When the band of the Si-H stretch of SiH bonded to Ge and two Si (one mode per cell) at the reacting site after the step Si2H6(g) → Si2H5* + H* (at the two atoms of one dimer (bare Si and bare Ge)) on otherwise H-covered Si(001)-2×1 (2.4 nm² cell) is calculated with rev-vdW-DF2 (remark: not checked against measurements; the product may have lower forms), the per-cell infrared absorption intensity for light polarized normal to the surface is 11 km/mol.
We ran r2SCAN+rVV10 on the band of the Si-O stretch of OH bonded to Ru and Si (mixed with the motion of the slab's own bonds; bend of CH bonded to two C and Ru; one mode per cell) at the reacting site after the step O-H* + Ru(EtCp)(dmpd) → O-Ru(EtCp)* + Hdmpd (dmpd = 2,4-dimethylpentadienyl) on α-cristobalite SiO2(101) slab bearing 4.9 single silanols (≡Si-OH) per square nanometer of surface (computational cell 1.6 nm² in area) (remark: not checked against measurements; the product may have lower forms) and found that its per-cell infrared absorption intensity for light polarized normal to the surface is 27 km/mol.
We ran PBEsol on the band of the antisymmetric C-H stretch of CH3 bonded to Si (6 modes per cell) at the reacting site after the step Si-H* + SiMe3(NMe2) → Si-SiMe3* + HNMe2 on (2×1)-reconstructed Si0.5Ge0.5(100) surface with each dimer atom capped by a single H (computational cell 1.2 nm² in area) (remark: not checked against measurements; one random arrangement of the alloy; the product may have lower forms; rough, from few k-points) and found that its IR intensity per cell summed over both in-plane directions is 18 km/mol.
When the band of the rock of CH3 bonded to O (6 modes per cell) at the reacting site after the step O-H* + Hf(OMe)4 → O-Hf(OMe)3* + MeOH on surface-hydroxylated α-Al2O3(0001) with bridge-bonded OH at an areal density of 15.3 nm⁻² (computational cell 1.4 nm² in area) is calculated with rev-vdW-DF2 (remark: not checked against measurements; the product may have lower forms), the per-cell infrared absorption intensity for light polarized normal to the surface is 5.8 km/mol.
When the band of the O-H stretch of weakly hydrogen-bonded OH bonded to three Mg (one mode per cell) at the reacting site after the step O-H* + MoO2Cl2 → O-MoO2Cl* + HCl on hydroxylated MgO(111), with 13.1 bridging OH per nm² (computational cell 0.9 nm² in area) is calculated with PBEsol (remark: not checked against measurements; the product may have lower forms; rough, from few k-points), the IR intensity per cell summed over both in-plane directions is 48 km/mol.
When the band of the Al-N stretch of NH2 bonded to Al and Hf (one mode per cell) at the reacting site after the step N-H* + HfCl4 → N-HfCl3* + HCl on AlN(10-10) with NH2 and H coadsorbed one per site on all first-layer Al and N atoms respectively (computational cell 0.9 nm² in area) is calculated with r2SCAN+rVV10 (remark: not checked against measurements; noisy force constants; the product may have lower forms; less sure, as it couples to atoms that were held), the per-cell infrared absorption intensity for light polarized normal to the surface is 22 km/mol.
We ran PBEsol on the band of the bend of NH bonded to two Si (the 3rd highest in wavenumber of 3 such; one mode per cell) at the reacting site after the step N-H* + SiMe3Cl → N-SiMe2Cl* + CH4 on β-Si3N4(0001) with 6.0 NH2 and 6.0 NH per nm² (1.5 nm² cell) (remark: not checked against measurements; the product may have lower forms) and found that its per-cell infrared absorption intensity for light polarized normal to the surface is 0.5 km/mol.
When the band of the bend of OH bonded to Ga and In (the highest in wavenumber of 3 such; one mode per cell) on amorphous InGaZnO4 surface model (OH coverage = 6.9 nm⁻²) (computational cell 1.2 nm² in area) is calculated with PBEsol (remark: not checked against measurements; one small patch, and a learned potential made the glass; rough, from few k-points), the IR intensity per cell summed over both in-plane directions is 130 km/mol.
When the band of the antisymmetric deformation of SiH3 bonded to Si (2 modes per cell) at the reacting site after the step SiH4(g) → SiH3* + H* (at the two atoms of one dimer (bare Si and bare Si)) on clean Si0.75Ge0.25(001)-2×1 (2.4 nm² cell) is calculated with rev-vdW-DF2 (remark: not checked against measurements; the product may have lower forms), the per-cell infrared absorption intensity for light polarized normal to the surface is 4.5 km/mol.
When the band of the O-H stretch of hydrogen-bonded OH bonded to two Hf (one mode per cell) at the reacting site after the step O-H* + HfBr4 → O-HfBr3* + HBr on hydroxylated m-HfO2(-111) with 2.3 terminal and 2.3 bridging OH groups per nm² (computational cell 1.3 nm² in area) is calculated with PBEsol (remark: not checked against measurements; the product may have lower forms), the per-cell infrared absorption intensity for light polarized normal to the surface is 31 km/mol.
We ran r2SCAN+rVV10 on the band of the antisymmetric Si-C stretch of CH3 bonded to Si (mixed with the rock of CH3 bonded to Si; one mode per cell) at the reacting site after the step O-H* + SiMe3(NMe2) → O-SiMe3* + HNMe2 on hydroxyl-covered wurtzite-type ZnO(0001) with 5.6 bridged OH groups per nm² (computational cell 1.1 nm² in area) (remark: not checked against measurements; the slab has an unscreened polarization field; the product may have lower forms) and found that its per-cell infrared absorption intensity for light polarized normal to the surface is 0.4 km/mol.
When the band of the skeletal bend at CH bonded to two C (mixed with the skeletal bend at C bonded to two C and N; the 3rd highest in wavenumber of 5 such; one mode per cell) at the reacting site after the step aniline → NHPh* + H* (aniline dissociates at a bond to H) on pristine Cu(111) slab (computational cell 0.9 nm² in area) is calculated with rev-vdW-DF2 (remark: not checked against measurements; the product may have lower forms), the per-cell infrared absorption intensity for light polarized normal to the surface is 8.5 km/mol.
We ran PBEsol on the band of the antisymmetric C-H stretch of CH3 bonded to N (the lower in wavenumber of 2 such; 9 modes per cell) at the reacting site after the step Ge-H* + Hf(NMe2)4 → Ge-Hf(NMe2)3* + HNMe2 on Ge(100)-(2×1):H with one H bonded to each Ge of every dimer (computational cell 1.3 nm² in area) (remark: not checked against measurements; the product may have lower forms; rough, from few k-points) and found that its IR intensity per cell summed over both in-plane directions is 430 km/mol.
We ran r2SCAN+rVV10 on the band of the antisymmetric C-H stretch of CH3 bonded to C (2 modes per cell) at the reacting site before the step Et* + H* → C2H6 (earlier: C2H6 dissociates at a bond to H) on pristine Ru(0001) slab (computational cell 1.0 nm² in area) (remark: not checked against measurements) and found that its per-cell infrared absorption intensity for light polarized normal to the surface is 7.5 km/mol.
When the band of the bend of OH bonded to two Zr (the lower in wavenumber of 2 such; 2 modes per cell) at the reacting site after the step O-H* + HfCl4 → O-HfCl3* + HCl on hydroxylated monoclinic ZrO2(-111), with 4.5 bridging OH per nm² (1.3 nm² cell) is calculated with PBEsol (remark: not checked against measurements; the product may have lower forms), the per-cell infrared absorption intensity for light polarized normal to the surface is 38 km/mol.
We ran PBEsol on the band of the scissor of NH2 bonded to two Mo (one mode per cell) at the reacting site after the step NH3 → NH2* + H* (NH3 dissociates at a bond to H) on pristine Mo(110) slab (computational cell 1.1 nm² in area) (remark: not checked against measurements; the product may have lower forms) and found that its per-cell infrared absorption intensity for light polarized normal to the surface is 37 km/mol.
When the band of the O-H stretch of hydrogen-bonded OH bonded to two La (one mode per cell) on hydroxylated h-La2O3(0001) (10.0 OH nm⁻²) (computational cell 1.2 nm² in area) is calculated with rev-vdW-DF2 (remark: not checked against measurements; one of several forms of this termination), the per-cell infrared absorption intensity for light polarized normal to the surface is 4.8 km/mol.